Simulation summary

According to SCAN, a freestanding sheet of tungsten telluride (WTe₂) has an average in-plane Young's modulus of the sheet of 94.23 N/m.
At the PBEsol level, SrAlGeH (P3m1) shows a Debye temperature from elastic constants of 392.2 K.
At the r²SCAN level, CuPt-ordered InGaSb2 (R3m) (remark: doubtful: it includes the strain energy of another functional's geometry) shows an energy per atom referenced to the Cm structure of -231.0 meV per atom.
At the PBEsol level, a sheet of HfZrSe4 (+1.5% uniaxial strain along a shortest lattice vector) shows a calculated band-gap energy of 0.34 eV.
According to PBEsol, BAlAsSb (P3m1) (at 4 gigapascals) has a V/N of 19.6 A^3/atom.
According to SevenNet-0 (machine-learned potential), Ba3CdSb2O9 (P-3m1) has a lowest zone-center optical phonon frequency (negative if imaginary) of 40.62 cm-1.
According to PBE, Ta₂NbN₃ (Cm) (-1% biaxial strain parallel to (001)) has a calculated band-gap energy of 0.00 eV.
According to WC, TiMo₃Fe₈ (P3m1) has a calculated band-gap energy of 0.00 eV.